First-principles data

r2SCAN run on ErPtGe (Pnma) finished: ε′(633 nm) = 3.1, imaginary part of the dielectric function at 633 nm = 14
r2SCAN run on cubic strontium magnesium niobium oxide (Sr2MgNbO6) (Fm-3m) finished: ε′(633 nm) = 2.3, imaginary part of the dielectric function at 633 nm = 0.17
r2SCAN run on orthorhombic tantalum niobium boride (Ta11Nb4B20) (Immm) finished: ε′(633 nm) = -2.0, imaginary part of the dielectric function at 633 nm = 18
r2SCAN run on La2Pd3CuSb4 (P-4m2) finished: ε′(633 nm) = 3.8, imaginary part of the dielectric function at 633 nm = 18
r2SCAN run on tetragonal palladium platinum silver boride (Pd2PtAgB) (P4/mmm) finished: ε′(633 nm) = -9.2, imaginary part of the dielectric function at 633 nm = 26
r²SCAN+rVV10 run on monoclinic Y6Ge2AsSe3 (C2/m) finished: ε′(633 nm) = 5.8, imaginary part of the dielectric function at 633 nm = 9.1
r2SCAN run on tetragonal calcium nickel silicide (CaNi4Si6) (I-42m) finished: ε′(633 nm) = 9.7, imaginary part of the dielectric function at 633 nm = 14
r2SCAN run on orthorhombic Sr6AgAu5 intermetallic (Cmmm) finished: ε′(633 nm) = -2.4, imaginary part of the dielectric function at 633 nm = 5.1
r2SCAN run on tetragonal lanthanum rhodium phosphide (LaRhP) (I4_1md) finished: ε′(633 nm) = 7.3, imaginary part of the dielectric function at 633 nm = 20
r2SCAN run on orthorhombic Ti5Ru6Zn intermetallic (Immm) finished: ε′(633 nm) = 19, imaginary part of the dielectric function at 633 nm = 31
r2SCAN run on monoclinic lanthanum zirconium tantalum nitride (LaZrTaN3) (P2_1/m) finished: ε′(633 nm) = 4.6, imaginary part of the dielectric function at 633 nm = 8.9
r2SCAN run on LaAgIn (P-6m2) finished: ε′(633 nm) = -5.1, imaginary part of the dielectric function at 633 nm = 22